* WBaC2 in P1: r2SCAN+rVV10 (remark: the magnetic order is undecided) net magnetic moment μ 0.04 μB/atom
* ZrZnBa2S5 in Cm: r2SCAN meta-GGA net magnetic moment μ 0.00 μB/atom
* Y2Sr2Se5 in P2_1/m: r2SCAN meta-GGA E_f -2.27 eV/atom
* MnAlO4H in Pm: HSE06 hybrid DFT calculated electronic band gap 3.16 eV
* PtLaSb in F-43m: r2SCAN meta-GGA compression modulus 92 GPa
* SrAs3 in C2/m: r2SCAN meta-GGA E_f -0.73 eV/atom
* HfWO4 in Pmc21: r2SCAN+U mean atomic volume 13.6 Å³ per atom
* IrIn2O5 in C2/c: r2SCAN meta-GGA ρ_calc 8.41 g/cm3, decomposition energy ΔE_d (compound minus competing phases) 118 meV/atom, E_coh 4.66 eV/atom
* CdGa2Bi2Se in P63mc: r2SCAN+rVV10 compression modulus 47 GPa
* Al2N in Pc: r2SCAN meta-GGA E_f -1.01 eV/atom
* Bi3Sn2Cu in P4bm: r2SCAN+rVV10 mean atomic volume 27.3 Å³ per atom
* Ga2AlB3 in P-1: r2SCAN meta-GGA ρ_calc 4.35 g/cm3, decomposition energy ΔE_d (compound minus competing phases) 89 meV/atom, E_coh 4.59 eV/atom, density of states at the Fermi level 0.19 per eV per atom